Calculated properties

Compound  System  Functional  Mean Bader charge on Sn atoms [e]  Mean Bader charge on Hf atoms [e]  Mean Bader charge on O atoms [e]
non-polar orthorhombic (Pbcn) HfO2 with Sn on 6.25% of the cation sites  clamped to the polar phase's (111) plane at +2% biaxial strain, in its own lowest orientation, one quasi-random Hf30Sn2O64 cell  r²SCAN+rVV10  2.61  2.74  -1.37